According to optB88-vdW, CsPo in Pbam (+1% biaxial strain in the (001) plane) has an effective mass of electrons of 0.68 mₑ.